Simulation summary

Calculations on a surface O atom (bonded to 2 Al, and to Al of the adsorbate; 0.2 Å above the adsorbate-free surface's top heavy atom) beside intact adsorbed AlCl3 on bare a-Al₂O₃ (coverage 0.90 per nm²) with r²SCAN+rVV10 (remark: one small patch, and a learned potential made the glass; partly dissociated, with a bond stretched by over 18%; a bond of the surface opens) yield a smallest bond length d(O–Al) of 1.77 angstrom, a distance from O to its farthest bonded Al neighbor of 1.87 angstrom and a surface–adsorbate O–Al bond length of 1.86 angstrom.